Computed values

## In2NP (P-6m2)
rVV10 results
density: 4.479 g/cm³
mean distance to the nearest neighbour: 2.323 Å
lattice constant a: 4.023 Å
lattice constant c: 7.264 Å
mean distance from the In site to its 3 nearest neighbours: 2.323 Å

## GeWO₅ (No. 51), +1.5% axial strain along [100] at fixed cross-section
PBE results
energy relative to the unstrained cell: 2.513 meV/atom
uniaxial stress, positive in tension: 5.231 GPa

## TiSTe, 2D form, isotropic in-plane strain of +2%
SevenNet-l3i5 (machine-learned potential) results
energy relative to the unstrained cell: 4.706 meV/atom
mean in-plane stress, positive in tension: 0.974 N/m

## MnFePd₃Ni₃ (No. 115), -0.5% biaxial strain parallel to (001)
PET-OMat-S (machine-learned potential) results
volume: 13.1 Å³/atom

## Eu₂SnBi₃ (No. 194)
PBE+U results
energy of formation: -0.40 eV/atom

## Ni₄SiAs₈ (No. 88)
PBE results
net moment: 0.00 μB/atom

## MoReS₄, 2D form, isotropic in-plane strain of +3%
r2SCAN+SOC results
work function: 4.55 eV

## VNbSe₄ (No. 187)
PBE results
density of states within about 0.2 eV of the Fermi level: 0.611 states/eV per atom
spin polarisation near the Fermi level: -17.18 %
largest spin moment on one atom: 1.223 μB

## beta-NaS (P63/mmc), +2% biaxial strain in the (0001) plane
PBE+D3(BJ) results
energy relative to the unstrained cell: 3.541 meV/atom
mean in-plane stress, positive in tension: 1.504 GPa

## Li2O (Pn-3m)
PBE results
remark: doubtful
lowest optical phonon at the zone centre (negative if imaginary): 22.16 cm⁻¹

## demicheleite-(Cl) (BiSCl) (Pnma)
LDA results
calculated smallest direct gap: 1.743 eV
measured: band gap 1.89 eV (SbSI type)

## Fe₆PtNi (No. 123)
SCAN results
net moment: 2.27 μB/atom